Simulation summary

Crystal & Symmetry & Method & Remark & Magnetic moment per atom [Bohr magnetons per atom] \\
\hline
ZnInGaS$_4$ & I$\bar{4}$, #82 & r²SCAN+rVV10 & - & 0.00 \\
ScAu2In & Fm-3m & r²SCAN+rVV10 & - & 0.00 \\
Th2Ge & I4/mcm & DFT (PBE) & - & 0.00 \\
AuZr$_4$N$_2$ & I4/mmm, no. 139 & r2SCAN meta-GGA & - & 0.00 \\
LaPt$_4$B$_4$ & P4$_2$/n, #86 & r2SCAN meta-GGA & - & 0.00 \\
matlockite-type BaHCl & - & vdW-DF-cx & - & 0.00 \\
ordered ZnZr$_{0.5}$Ti$_{0.5}$N$_2$ & Pm, #6 & r2SCAN meta-GGA & - & 0.00 \\
ZrCl & R-3m & optB86b-vdW & - & 0.00 \\
NaAs$_4$O$_6$Br & R3m, #160 & vdW-DF3-opt2 & - & 0.00 \\
Na$_2$ZnS$_2$ & Ibam, #72 & r²SCAN+rVV10 & - & 0.00 \\
CaAl4 & I4/mmm & r2SCAN meta-GGA & - & 0.00 \\
Hf2CS2 & R-3m & r2SCAN meta-GGA & - & 0.00 \\
Ruddlesden–Popper NaYTiO$_4$ & P$\bar{4}$2$_1$m, #113 & r2SCAN meta-GGA & - & 0.00 \\
BaCu$_2$S$_2$ & I4/mmm, #139 & r²SCAN+rVV10 & - & 0.00 \\
Lu$_3$InSe$_6$ & Fdd2, #43 & r²SCAN+rVV10 & - & 0.00 \\
EuAlF$_5$ & C2/m, #12 & r2SCAN meta-GGA & the magnetic order is undecided & 1.00 \\
YCuOSe & P4/nmm, #129 & r²SCAN+rVV10 & - & 0.00 \\
LaN & Imm2 & r2SCAN meta-GGA & - & 0.00 \\
AlN & Aem2 & r2SCAN meta-GGA & - & 0.00 \\
Ba$_3$Ta$_5$N$_{10}$ & Cm, #8 & DFT (PBE) & - & 0.00 \\
KCl$_3$ & Pbcn, #60 & r²SCAN+rVV10 & - & 0.00 \\
LaNiGaGe$_2$ & Imm2, #44 & r2SCAN meta-GGA & - & 0.00 \\
PaB$_2$ & P6/mmm, #191 & DFT (PBE) & - & 0.00 \\
CsPt & Cmcm & DFT (PBE) & - & 0.00 \\
Th$_3$N$_3$H$_2$ & R3m, #160 & r²SCAN+rVV10 & - & 0.10 \\
TlBi$_2$O$_2$Cl$_5$ & C222$_1$, #20 & HSE06+D3 & - & 0.00 \\
TlMgP$_3$O$_9$ & P$\bar{6}$c2, #188 & r2SCAN meta-GGA & - & 0.00 \\
ThTiF$_8$ & Amm2, #38 & r²SCAN+rVV10 & - & 0.00 \\
Cs2TiCl6 & Fm-3m & r²SCAN+rVV10 & - & 0.00 \\
CuN3 & Cmcm & r²SCAN+rVV10 & - & 0.00 \\
SrLa$_2$Rh$_3$Si$_3$ & Pmmn, #59 & r²SCAN+rVV10 & - & 0.00 \\
ScVO$_4$ & Cmcm, #63 & r²SCAN+rVV10 & - & 0.00 \\